Calculated properties

PBE+D3(BJ) predicts that VPt3SSe7 (P3m1) has a magnetic moment per atom of 0.12 μB per atom.
DFT (PBE) gives Y3CeO4 (Amm2) (at 15 GPa) (remark: doubtful) a magnetic moment per atom of 0.14 μB per atom.
AM05 gives Na2Mn2PAs (P4mm) (spins ferromagnetic) a magnetic moment per atom of 0.49 μB per atom.
r2SCAN+rVV10 predicts that Ba2FeTaO6 (Fm-3m) has a magnetic moment per atom of 0.50 μB per atom.
HSE06 hybrid DFT gives a 2D sheet of CoC2N2S2 (+3% biaxial strain in its plane) a magnetic moment per atom of 0.14 μB per atom.
DFT (PBE) predicts that Rb4CuPBr3 (P-6m2) (at 0.5 GPa) has a magnetic moment per atom of 0.01 μB per atom.
HSE06 hybrid DFT predicts that hexagonal Gd2O3 (-1% biaxial strain in the (0001) plane) has a magnetic moment per atom of 2.80 μB per atom.
r2SCAN meta-GGA predicts that MnFePt6 (P4/mmm) has a magnetic moment per atom of 1.18 μB per atom.
DFT (PBEsol) gives CoPtNi2 (P2/m) a magnetic moment per atom of 0.83 μB per atom.
DFT (PBEsol) gives Ti3VO6 (Pm) a magnetic moment per atom of 0.01 μB per atom.
DFT (PBE) gives Ba2Mn2Sb2O (P63/mmc) a magnetic moment per atom of 1.39 μB per atom.
DFT (PBE) gives MgMnAs2 (R3m) (on the lattice of MgIrAs2) a magnetic moment per atom of 0.75 μB per atom.
DFT (PBE) gives Co2PI (P-6m2) (on the lattice of Fe2PI) a magnetic moment per atom of 0.27 μB per atom.
r2SCAN meta-GGA gives BiNi2GaO6 (R3) a magnetic moment per atom of 0.00 μB per atom.
AM05 gives NiMn2SnO6 (R3) (remark: not the ground state) a magnetic moment per atom of 0.94 μB per atom.
DFT (PBE) gives Fe2CoNiB4 (Pm) (+2% biaxial strain in the (001) plane, other dimensions held) a magnetic moment per atom of 0.17 μB per atom.